Li2Mg4S5 in P-3m1; r2SCAN; density 2.43 g/cm³; energy above competing phases 17 meV/atom; cohesive energy 3.87 eV/atom
InNi3S2Sn in R-3m; anisotropic Eliashberg theory in PBEsol; superconducting temperature by anisotropic Eliashberg theory 0.0 K
CaCl6Pb2 in I4/mmm; HSE06; calculated band gap 4.44 eV
ordered ZnSnSb0.5P1.5 in Pmm2; G0W0 with spin-orbit coupling; calculated band gap 0.41 eV
In2Al2AsP3 in Pc; HSE06; calculated band gap 2.32 eV
L12 FePt3 in Pm-3m; r2SCAN; spin polarisation of the current, negative for the minority spin 0.0 %; lowest plasma frequency of any direction 4.21 eV; highest plasma frequency of any direction 4.21 eV; resistivity times mean free path 11.0 10⁻¹⁶ Ω m²; resistivity times mean free path, along the best axis 11.0 10⁻¹⁶ Ω m²; resistivity times mean free path, along the worst axis 11.0 10⁻¹⁶ Ω m²
Ca2O4Ta in Pbca; r2SCAN+rVV10; density 5.84 g/cm³; energy above competing phases 161 meV/atom; cohesive energy 6.58 eV/atom; states at Fermi level 0.26 per eV per atom
O2SSeZr2 in P4mm; HSE06; calculated band gap 1.50 eV